First-principles data

cubic Cu1 Hg2 Sn1 (Fm-3m); DFT (PBE); direction-averaged resistivity scaling figure of merit (ρ_0λ) 7.765 10⁻¹⁶ Ω m²
trigonal Al2 Si2 Sr1 (P-3m1), at 3 GPa; TPSS; electronic density of states near the Fermi level (within about 0.2 eV) 0.138 states/eV per atom
rhombohedral In2 N1 P1 (R3m); LAK; electronic density of states near the Fermi level (within about 0.2 eV) 0.075 states/eV per atom
monoclinic Mn1 N3 Th2 (C2/m); r2SCAN+rVV10; net magnetic moment μ 0.00 Bohr magnetons per atom
cubic Pt3 V1 (Pm-3m), (111)-plane biaxial strain: -1%; WC; theoretical energy gap 0.00 eV
trigonal Au7 Ge1 Si1 (P3m1); r2SCAN+rVV10; electronic density of states near the Fermi level (within about 0.2 eV) 0.312 states/eV per atom
tetragonal Al2 Eu1 Ga2 (I4/mmm); DFT (PBE); max. atomic spin moment m_s 6.552 Bohr magnetons
rock-salt YbS (Fm-3m); HSE06 hybrid DFT; theoretical energy gap 0.89 eV [measured: optical gap 1.1 eV (optical absorption)]
monoclinic Ge2 Hf1 N8 Si3 (C2); r2SCAN meta-GGA; conduction-band effective mass 0.45 mₑ
rhombohedral Ga1 N5 Sc4 (R-3m); DFT-LDA; theoretical minimum vertical band gap 1.183 eV
rhombohedral Pb2 Se1 Te1 (R-3m), +1% biaxial strain in (0001), no Poisson relaxation; PET-OMat-S (machine-learned potential); E_strained − E_unstrained 1.910 meV per atom; average in-plane normal stress (+ tensile, − compressive) 0.914 GPa
YHg (R-3m); PET-OMat-S (machine-learned potential); B_0 54 GPa